1. LiSrAs (Pnma): DFT (r2SCAN) field gradient Vzz (Li) -0.061 ×10²¹ V/m², field gradient's asymmetry (Li) 0.25, quadrupole coupling size (Li) 0.059 MHz, highest NQR line (Li) 0.030 MHz, field gradient Vzz (Sr) 2.86 ×10²¹ V/m², field gradient's asymmetry (Sr) 0.10